r²SCAN run on 4H-SiC (P6₃mc, #186), N–vacancy complex (N_C–V_C), 4H polytype, charge +1, on the C site with 4 Si at 1.89 Å and the C site with 4 Si at 1.88 to 1.90 Å (remark: such values missed their lab check) finished: initial-state C 1s binding-energy shift from the perfect crystal (mean over 2 atoms 2.5 Å from the defect's centre) = 0.95 eV, initial-state C 1s binding-energy shift from the perfect crystal (one atom 4.0 Å from the defect's centre, the 3rd highest in value of 3 sorts there) = 0.38 eV, initial-state C 1s binding-energy shift from the perfect crystal (one atom 4.0 Å from the defect's centre, the 2nd highest in value of 3 sorts there) = 0.49 eV, initial-state C 1s binding-energy shift from the perfect crystal (mean over 2 atoms 4.0 Å from the defect's centre, the highest in value of 3 sorts there) = 0.72 eV, initial-state C 1s binding-energy shift from the perfect crystal (mean over 2 atoms 4.4 Å from the defect's centre) = 0.43 eV
r²SCAN run on C (Fd-3m), B on C's site next to interstitial H, charge 0 (remark: such values missed their lab check) finished: initial-state C 1s binding-energy shift from the perfect crystal (one atom 2.6 Å from the defect's centre, the lower in value of 2 sorts there) = -0.04 eV, initial-state C 1s binding-energy shift from the perfect crystal (mean over 2 atoms 2.6 Å from the defect's centre, the higher in value of 2 sorts there) = 0.18 eV, initial-state C 1s binding-energy shift from the perfect crystal (mean over 2 atoms 2.9 Å from the defect's centre) = -0.10 eV